DFT results

a collision-limit estimate on CCSD(T)//PBE0-D3(BJ) gives the gas-phase reaction W(CO)5 → W(CO)4 + CO (remark: not checked against measurements) a log10 of an upper bound on the high-pressure rate constant in s⁻¹ at 200 °C of -1.1, a log10 of an upper bound on the high-pressure rate constant in s⁻¹ at 300 °C of 2.3 and a log10 of an upper bound on the high-pressure rate constant in s⁻¹ at 400 °C of 4.6.

a collision-limit estimate on r2SCAN-D4//PBE0-D3(BJ) predicts that the gas-phase reaction Al(allyl)Me2 → AlMe2 + allyl (remark: not checked against measurements) has a log10 of an upper bound on the high-pressure rate constant in s⁻¹ at 200 °C of -10.4, a log10 of an upper bound on the high-pressure rate constant in s⁻¹ at 300 °C of -5.3 and a log10 of an upper bound on the high-pressure rate constant in s⁻¹ at 400 °C of -1.8.

a collision-limit estimate on ωB97M-V//PBE0-D3(BJ) gives the gas-phase reaction TaCl(OiPr)4 → TaCl(OiPr)3 + OiPr (remark: not checked against measurements) a log10 of an upper bound on the high-pressure rate constant in s⁻¹ at 200 °C of -27.9, a log10 of an upper bound on the high-pressure rate constant in s⁻¹ at 300 °C of -19.4 and a log10 of an upper bound on the high-pressure rate constant in s⁻¹ at 400 °C of -13.5.

a collision-limit estimate on ωB97M(2)//PBE0-D3(BJ) predicts that the gas-phase reaction InBr3(NHMe2) → InBr3 + HNMe2 (remark: not checked against measurements) has a log10 of an upper bound on the high-pressure rate constant in s⁻¹ at 200 °C of 2.8, a log10 of an upper bound on the high-pressure rate constant in s⁻¹ at 300 °C of 5.6 and a log10 of an upper bound on the high-pressure rate constant in s⁻¹ at 400 °C of 7.5.

a collision-limit estimate on CCSD(T)//PBE0-D3(BJ) gives the gas-phase reaction HfCp2Me2 → HfCpMe2 + Cp (remark: not checked against measurements) a log10 of an upper bound on the high-pressure rate constant in s⁻¹ at 200 °C of -27.2, a log10 of an upper bound on the high-pressure rate constant in s⁻¹ at 300 °C of -18.7 and a log10 of an upper bound on the high-pressure rate constant in s⁻¹ at 400 °C of -12.8.

a collision-limit estimate on ωB97M(2)//PBE0-D3(BJ) predicts that the gas-phase reaction SnCl4(NH3) → SnCl4 + NH3 (remark: not checked against measurements) has a log10 of an upper bound on the high-pressure rate constant in s⁻¹ at 200 °C of 10.4, a log10 of an upper bound on the high-pressure rate constant in s⁻¹ at 300 °C of 11.5 and a log10 of an upper bound on the high-pressure rate constant in s⁻¹ at 400 °C of 12.2.

a collision-limit estimate on r2SCAN-D4//PBE0-D3(BJ) predicts that the gas-phase reaction InCl2(SH) → InCl2 + SH (remark: not checked against measurements) has a log10 of an upper bound on the high-pressure rate constant in s⁻¹ at 200 °C of -13.5, a log10 of an upper bound on the high-pressure rate constant in s⁻¹ at 300 °C of -8.1 and a log10 of an upper bound on the high-pressure rate constant in s⁻¹ at 400 °C of -4.3.

a collision-limit estimate on CCSD(T)//PBE0-D3(BJ) predicts that the gas-phase reaction GeMe3(nBu) → GeMe3 + nBu (remark: not checked against measurements) has a log10 of an upper bound on the high-pressure rate constant in s⁻¹ at 200 °C of -16.4, a log10 of an upper bound on the high-pressure rate constant in s⁻¹ at 300 °C of -10.0 and a log10 of an upper bound on the high-pressure rate constant in s⁻¹ at 400 °C of -5.5.